{"compound": "BaY₂Te₄", "space_group": "Cmcm, No. 63", "method": "r²SCAN+rVV10", "remark": "without LO-TO splitting", "highest Γ-point phonon frequency [cm⁻¹]": 190}